Calculated properties

crystal  theory  shortest bond from adsorbate C to surface Rh [Å]  shortest bond from adsorbate N to surface Rh [Å]  C-H bond length within the adsorbate [Å]  C-N bond length within the adsorbate [Å]
HCN adsorbed on Rh(111)  rev-vdW-DF2  2.02  1.99  1.10  1.31